Calculated properties

formula; space group; system; functional; remark; result
ordered Hf0.75Zr0.25O2; Pmm2, no. 25; neutral V_{O} (site 6 of 6), supercell size: 24 atoms; PBEsol; -; "theoretical widest gap near the Fermi level 2.424 eV; theoretical gap between filled and empty levels 1.157 eV"
TiMoN; Imma; (100) surface, 8.3 Å film; PBEsol; -; work function 3.63 eV
Cs2PbCdBr3Cl3; Cmmm; -; PET-OMat-S (machine-learned potential); doubtful: the cell and its end members may not have kept one structure; energy of mixing from Cs2PbCdCl6 and Cs2PbCdBr6 in the P4/mmm structure 13.51 meV/atom
MgCdZnO3; Cm, no. 8; -; PBEsol; -; volume 13.2 Å³/atom
ordered Sn0.5Ge0.5Se; Pmc21, no. 26; -; LDA (VWN); -; theoretical smallest direct gap 0.819 eV
PbTiO2S; P4mm; neutral Ti-on-Pb antisite, 30-atom cell; PBE; -; "mean outward shift of the defect site's first shell of neighbours -0.122 Å; largest shift of a host atom 0.148 Å"
ZrRuP; P31m; -; PBE; -; density of states within about 0.4 eV of the Fermi level 0.524 states/eV per atom
CdHfAs2O8; I-4m2, no. 119; Ge_{As} (site 1 of 2), substitution level 1/6; PBEsol; -; "lattice constant a 6.880 Å; lattice constant c 6.217 Å; mean distance from the doped site to its 4 nearest neighbours 1.762 Å; change in volume per atom -0.107 %"
2H-molybdenum(IV) selenide; -; neutral H_{i}, Se-rich limit, 24-atom supercell; LDA; doubtful: it includes the strain energy of another functional's geometry; formation energy 0.84 eV
FePtNi2; Pmmm, no. 47; -; PBEsol; -; theoretical band gap 0.00 eV
Pb3SSeTe; P3m1, no. 156; -; LDA; -; formation energy -0.49 eV/atom
YNbO4; P2/c; (001) surface, 5.3 Å film; PBE0@PBE; -; ionization potential 8.84 eV